Simulation summary

Within PET-OMat-S+D3(BJ) (machine-learned potential), AgAuS in Ima2 (P1 order with 50% unlike pairs) (remark: doubtful: the cells may differ in a second way, such as a distortion that only some of them made, so their differences needn't come from the stated change) is found to have an E − E(P21/m ordering) of 18.25 meV/atom.
H2Mn2O3 in P-3m1 was studied in sX-LDA (remark: not the ground state), where its magnetization M equals 1.43 μB per atom.
rhombohedral HgZn₄S₂Te₃ in R3m, no. 160 was studied in PET-OMAD-S (machine-learned potential), where its lowest q = 0 optical phonon frequency ν_opt (minus sign if imaginary) equals 19.59 cm-1.
changchengite (IrBiS) (-1.2% [001] uniaxial strain) was studied in r2SCAN, where its V/N equals 19.6 A^3/atom.
hexagonal NbAlCo in P6₃/mmc, no. 194 (lattice parameters set to NbRuCo values) was studied in r2SCAN+rVV10, where its electronic DOS in a window of about ±0.2 eV centered on the Fermi energy equals 0.457 states/eV per atom and its largest on-site spin moment equals 0.000 Bohr magnetons.
tetragonal La₅Cd₂Sn in I4/mcm, no. 140 (biaxially strained by -2.4% in the (001) plane) was studied in HSE06, where its V/N equals 32.4 A^3/atom.
Within PBEsol, tetragonal Ag₂AlTlS₄ in I4̄, no. 82 is found to have a CBM effective mass of 0.10 mₑ.
Within PET-OMat-S (machine-learned potential), tetragonal Nd₂FeCrO₆ in P4/mmm, no. 123 is found to have a V/N of 11.8 A^3/atom.
Ru5Co7 in P3m1 was studied in PET-OMat-S (machine-learned potential), where its lowest q = 0 optical phonon frequency ν_opt (minus sign if imaginary) equals 41.33 cm-1.
trigonal MoWAl₁₀ in P312, no. 149 was studied in PBEsol, where its ΔEf equals -0.20 eV/atom.
Within LDA, rhombohedral LuAlB₂O₆ in R3̄, no. 148 (remark: doubtful: it includes the strain energy of another functional's geometry) is found to have a ΔEf of -3.23 eV/atom.
rocksaline MgMoN₂ was studied in QSGW, where its calculated bandgap equals 1.42 eV.